[ωB97M-V/SMD//B3LYP-D4] first reaction intermediate in the hydrolytic scission of the Si–Ge linkage of Si(GeH3)(OH)2–GeH3 (modelling SiGe) by H2O in water, 6 further explicit waters, in pure water, associative path; at this point: adduct: Wiberg bond order between the central Si and the leaving Ge = 0.79, intrinsic atomic orbital partial charge on the central silicon atom = 1.23 e, IAO partial charge of the leaving germanium atom = 0.03 e
[ωB97M-V/SMD//B3LYP-D4] TS2 of HO2⁻-mediated oxidation of the Si-Ge bond in the Si(GeH3)(OH)F-GeH3 cluster (SiGe model) in aqueous solution, 3 further explicit waters, etchant at 1 mol/L, multistep oxidation; at this point: Si-Ge breaks: Wiberg bond order between the central Si and the leaving Ge = 0.17, intrinsic atomic orbital partial charge on the central silicon atom = 1.54 e, IAO partial charge of the leaving germanium atom = -0.38 e
[ωB97M-V/SMD//B3LYP-D4] SiF3–Ge(SiH3)3 in aqueous solution, before any attack on the bond shown by the dash: Wiberg bond order between the central Si and the leaving Ge = 0.93, intrinsic atomic orbital partial charge on the central silicon atom = 1.73 e, IAO partial charge of the leaving germanium atom = -0.39 e, ε_HOMO = -9.930 eV, energy of the lowest unoccupied molecular orbital (which may be diffuse) = 0.764 eV
[ωB97M-V/SMD//B3LYP-D4] second transition state in the aqueous oxidation of the Si-Ge bond of SiF3-Ge(SiH3)3 (a cluster model of SiGe) by peracetic acid, 3 further explicit waters, etchant at 1 mol/L, multistep oxidation; at this point: Si-O forms: Wiberg bond order between the central Si and the leaving Ge = 0.83, intrinsic atomic orbital partial charge on the central silicon atom = 1.66 e, IAO partial charge of the leaving germanium atom = -0.36 e, Wiberg index of the developing Si···O bond = 0.17